Computed values

Calculations on Al8PAs3Sb4 [C2] (-0.75% uniaxial strain along [010]) with r2SCAN yield a reciprocal of the direction-averaged inverse hole effective mass of 0.267 m₀, an E_strained − E_unstrained of 0.323 meV/atom and a longitudinal stress in uniaxial tension (+) or compression (−) of -0.525 GPa.
With PET-OMAD-S (machine-learned potential), we obtain for CsKNaYCl6 [F-43m, no. 216] a cell volume per atom of 29.8 Å³/atom.
Calculations on Ag2Au5 [R-3m, no. 166] with HSE06 (remark: doubtful: it includes the strain energy of another functional's geometry) yield a formation energy from the elements of -0.02 eV per atom.
With PBEsol, we obtain for La2Ru3CoIn4 [P-4m2, no. 115] a cell volume per atom of 21.4 Å³/atom.
With PET-OMAD-S (machine-learned potential), we obtain for HgSnBi2 [Fm-3m, no. 225] (remark: without LO-TO splitting) a highest optical phonon frequency at Γ of 85 1/cm.
With SevenNet-0 (machine-learned potential), we obtain for BaGa2PbO6 [R-3] an arithmetic mean of the Voigt and Reuss shear moduli of 34.68 GPa, a VRH Young's modulus of 91.99 GPa, an elastic stiffness c11 of 176.5 GPa, an elastic stiffness c12 of 84.77 GPa, an elastic stiffness c13 of 43.01 GPa and an elastic stiffness c33 of 125.3 GPa.
Calculations on Co7Fe [Imm2, no. 44] with MACE-MPA-0 (machine-learned potential) yield a cell volume per atom of 11.0 Å³/atom.
With PBEsol, we obtain for VO [F-43m, no. 216] (remark: not the ground state; doubtful) a total-energy difference E − E_R-3m of 113.1 meV/atom.